Computed values

* PbSb2Te4, sheet: DFT-r2SCAN ionization potential 5.2 eV
* WMoS4, sheet, +1% uniaxial strain in its plane, at right angles to a shortest lattice vector: DFT (LDA) ionization potential 6.1 eV
* Nb1 Se5 Ta1 (I4mm, No. 107), at p = 8 GPa: DFT-PBEsol average volume per atom 24 A^3/atom
* Fe2 Mn1 Ni3 (Pmmm, No. 47), biaxial ε∥ = -3.6%, (100) plane: DFT-PBEsol calculated energy gap 0.0 eV
* Cr2WMoN4 (Pmm2), +0.75% biaxial strain in the (001) plane: SevenNet-0 (machine-learned potential) average volume per atom 10 A^3/atom
* CaTiO3 (P4mm), on the lattice of PbTiO3: DFT-PBEsol average nearest-neighbor distance ⟨dNN⟩ 1.971 Å, average distance from the Ca site to its 8 nearest neighbors 2.597 Å
* Ag2 Ni1 Sn1 (Pm, No. 6): PW91 wavenumber of the lowest-lying optical phonon at the Brillouin zone centre (negative if imaginary) 47.34 cm⁻¹
* HfNbIr2O8 (C2/m): DFT (LDA) (remark: doubtful: it includes the strain energy of another functional's geometry) ΔHf -2.2 eV per atom
* Cd1 Cu1 O3 Sn1 (Pmm2, No. 25): revTPSS ΔHf -0.8 eV per atom
* o-hafnium oxide (Pca2₁, No. 29), biaxial ε∥ = +2%, (001) plane: DFT-PBE direction-averaged hole mass mh (harmonic mean) 1.971 m_0, strain energy 10.64 meV atom⁻¹, average in-plane normal stress (+ tensile, − compressive) 7.345 GPa
* Ge1 Hf1 O6 Zn2 (R3, No. 146): DFT-PBEsol crystal density 7.572 g/cm3, average nearest-neighbor distance ⟨dNN⟩ 1.936 Å, unit cell dimension a 5.138 Å, cell length c 13.75 Å, average distance from the Ge site to its 6 nearest neighbors 1.911 Å
* As1 Br1 In2 (P-6m2, No. 187): HSE06@PBE (remark: doubtful: the step to a band edge, which was taken from another method's bands, may not hold here) calculated energy gap 0.6 eV